According to optPBE-vdW, the (001) surface of WPt8 (I4/mmm) (5.8 Å film) (remark: doubtful: it includes the strain energy of another functional's geometry) has a surface energy σ of 2.19 J m-2.